La2Si3O9 (space group P63/m), Ga substituting for Si, 1 in 6 by DFT-r2SCAN (remark: doubtful: it includes the strain energy of another functional's geometry) => substitution energy 5.85 eV